First-principles data

Within MS2, the (10-10) surface of BaMg2FeH8 (space group P-3m1) (11.7 Å film) (remark: doubtful: it includes the strain energy of another functional's geometry) is found to have a specific surface energy of 0.48 J/m^2.
The (110) surface plane of VNi2Al (space group Fm-3m) (slab thickness = 6.1 Å) was studied in MACE-MPA-0 (machine-learned potential), where its specific surface energy equals 1.75 J/m^2.